Computed values

crystal, symmetry, method, E_f [eV atom⁻¹]
GaRbSbH, #156, r²SCAN, -0.4